Calculated properties

| compound | case | functional | remark | result |
|---|---|---|---|---|
| a-InGaZnO (In:Ga:Zn = 3:1:1) | O atom (bonded to 2 In and 1 Ga; 3.06 Å from the defect) at an O vacancy with one H 3.6 Å away (charge -1; as H on metal; the missing O was bonded to 3 In; the metals nearest to the vacant site are Ga at 1.7 Å, In at 1.7 Å, In at 2.3 Å, In at 3.1 Å and In at 3.1 Å) | r2SCAN | such values missed their lab check; a learned potential made the glass; it may ionize in a larger cell; metals trap two of the electrons, and in HSE06 such forms are almost never as stable as charge +1 | C_Q(¹⁷O) 4.94 MHz; asymmetry parameter η of the electric field gradient tensor 0.72 |
| regular Hf-O bond near the Hf0.5Zr0.5O2(100) (orthorhombic)/SiO2 (amorphous) interface | 0.2 Å into the orthorhombic Hf0.5Zr0.5O2 from interface 1, total charge 0, reaction: among the atoms of Hf-O + HF, a step that breaks Zr-O, Hf-O, Hf-O, Hf-O, Si-O and F-H and forms Zr-O, Hf-O, Hf-O, Si-F and O-H | RPBE + transition-state theory with a kT/h prefactor | one path at one site in one model; a more direct path may be much lower; an end point may not be fully relaxed; not checked against measurements | log10(k_forward [s⁻¹]), ZPE included, at 125 °C -3.4; log10(k_forward [s⁻¹]), ZPE included, at 400 °C 3.5 |
| P at the coincidence interface of Rh(111) with Ti(0001) | most stable site, one solute atom per 1.00 nm², matched at 16:13 surface cells, rotated by 13.9°, Ti strained by 1.6% and 1.6% | r2SCAN | an idealized interface, with no sites tried inside the Ti | nearest Rh neighbor distance of the P solute 2.31 Å; nearest Ti neighbor distance of the P solute 2.38 Å; Voronoi volume of the P solute 12.1 Å³ |
| reaction Ni(dmap)2* → Ni(dmap)* + dmap* on Al/Ni-terminated NiAl(110) precovered with 11.0 H per nm² | 1.64 nm² cell, dmap: 1-dimethylamino-2-propoxide | harmonic transition-state theory on RPBE//rev-vdW-DF2 | the barrier may be far too high, as the path may not begin at the reactant's lowest pose; the saddle has no imaginary mode on a rigid slab; the surface itself rearranges; a lower path may have been missed; any barrier to entering the layer is left out; DFT didn't follow the whole path; may be too fast, as any rise to the separated fragments isn't counted | log10 of the reactive sticking coefficient at 300 °C, neglecting site blocking by the layer -11.5 |
| a Ga vacancy near the interface of HfO2 on GaN(0001) | 6.1 Å into the GaN from interface 1, the Ga face, (0001), of GaN against HfO2, at a site bonded to 4 N | HSE06 | one site in one model | net magnetic moment (spin only) in charge state 0 3 Bohr magnetons; minimum nitrogen–nitrogen separation across the vacancy in the 0 charge state 3.44 Å; Hirshfeld spin population of the most spin-polarized atom, N, charge state 0 0.74 Bohr magnetons |
| one Cd atom on free-standing monolayer 1H-MoSe2 with a vacancy of one Mo and three of its Se neighbours (cut from the upper face) | - | RPBE on r2SCAN+rVV10 geometries | the same calculation in r2SCAN+rVV10 missed its lab check | E_sheet + E_free atom − E_sheet+atom at the most stable site 0.27 eV; energy at the top of the pass-through barrier, relative to the atom far from the sheet 0.07 eV; relative energy of the deepest site (zero: adatom on pristine sheet) -0.43 eV; transition-state energy for passing through the sheet, relative to an adatom on the pristine sheet -0.08 eV |
| a-In-Zn-O (cation ratio In:Zn = 1:3) | In atom (bonded to 6 O; 3.46 Å from the defect) at interstitial H (charge -1; as H on metal; nearest metals Zn at 1.6 Å, Zn at 1.7 Å, Zn at 2.0 Å, Zn at 2.6 Å and Zn at 3.4 Å) | r2SCAN | not checked against measurements; a learned potential made the glass; usually not the lowest form at this charge; without the cell's charged background, about 0.2 eV higher per unit of positive charge; with the core hole its sign may differ | In 1s binding energy shift in the initial-state approximation, relative to the In mean in the pristine film -0.01 eV; initial-state In 1s core-level binding energy shift relative to the same atom in the defect-free structure -0.17 eV |
| diamond(111), with one H on each top C atom, after replacing 4.6 H per nm² by F | 0.88 nm² slab cell | RPBE//r2SCAN+rVV10 | r2SCAN+rVV10 missed its lab check on level shifts | ΔV_vac relative to the unmodified surface, referenced to the bulk-like potential in the slab interior 1.26 eV |
| zinc-blende SeZn | (H_i + V_Se) complex, q = +1 | r2SCAN | such values missed their lab check, which had only other elements | average change in zinc 2p binding energy from its perfect-crystal value for 2 atoms 4.4 Å from the defect center (initial-state approximation) 0.21 eV |
| a-InGaZnO (In:Ga:Zn = 2:1:2) | Zn atom (bonded to 4 O; 2.80 Å from the defect) at an O vacancy holding one H (charge -1; as H on metal; the missing O was bonded to 1 Ga and 3 Zn; nearest metals Zn at 1.7 Å, Ga at 2.1 Å, Zn at 2.5 Å, Zn at 2.8 Å and In at 2.8 Å) | LAK on r2SCAN geometries | such values missed their lab check; a learned potential made the glass; it may ionize in a larger cell; metals trap two of the electrons, and in HSE06 such forms are almost never as stable as charge +1 | ⁶⁷Zn quadrupolar coupling constant C_Q -23.1 MHz |
| amorphous In-Ga-Zn oxide (In:Ga:Zn = 2:1:3) | 90 O atoms, defect-free, quenched sample 5 | LAK on r2SCAN geometries | such values missed their lab check; a learned potential made the glass | mean abs(C_Q) of O-17 over all sites 2.98 MHz; mean abs(C_Q) of ¹⁷O (31 sites, O–metal CN = 3) 4.23 MHz; mean abs(C_Q) of ¹⁷O (58 sites, O–metal CN = 4) 2.35 MHz |
| short-circuited Au(111)/Hf0.5Zr0.5O2(001)/Au(111) capacitor with a polar Pca2_1 film | 8 cation planes thick, ordered alloy, fcc Au strained to fit the film, abrupt single-domain model, polarization counted from cubic fluorite, polarized from bottom to top, with one O moved from the film's outermost layer into the electrode at the top interface, one per 79 Å², neutral cell, planes counted from the interface that the polarization points away from | r2SCAN+rVV10 | not checked against measurements; an electrode reconstructed; the defect may be spread over several sites | Bader charge averaged over the cations in cation plane 7 2.67 e; Bader charge averaged over the cations in cation plane 8 2.52 e |